First-principles data

PBEsol run on TiZr₂HfS₆O₂ (C2) (remark: doubtful: the cell and its end members may not have kept one structure) finished: HfZr₂TiO₈–HfZr₂TiS₈ mixing energy (C222 endmembers as reference) = 204.7 meV atom⁻¹